Computed values

According to PBEsol, ordered Sr₀.₅Ca₁.₅Al₂O₅ (space group P1) has an electron band mass of 0.44 m0.
At the vdW-DF-cx level, Bi₂SSe₂ (space group Cm) shows a volume of 27.4 A^3/atom.
At the PET-OMat-S (machine-learned potential) level, Sb on the Si site (4-fold site) in Zn₄CuCa₂Si₃ (space group C222) (substituted fraction x = 1/9) shows a substitution energy E_sub of -0.13 eV.
At the PET-MAD-S 1.6 (machine-learned potential) level, NbVMo3 (space group Cmcm) shows a volume of 15.7 A^3/atom.
At the PBEsol level, Zn on the Cu site (next to 8 Al, 5 Cu and 1 Ni) in Al₅Cu₂Ni₂Co (space group P4mm) (substituted fraction x = 1/8) shows a substitution energy E_sub of 0.92 eV.
According to EAM (force field), NiCo₂W₃Ti₆ (space group Cmmm) has a volume of 15.6 A^3/atom.
According to r2SCAN, ordered Ag₂Te₀.₅S₂.₅ (space group I4/m) has a reflectance (589 nm) of 31.85 %, a 589 nm refractive index of 2.669, an extinction coefficient κ (λ = 589 nm) of 1.485, a 193 nm refractive index of 1.460 and an extinction coefficient κ (λ = 193 nm) of 1.698.
According to MACE-MPA-0 (machine-learned potential), the (110) surface of Fe5Ir4 (space group I4/mmm) (11.0 Å film) has a surface energy γ of 2.42 J m-2.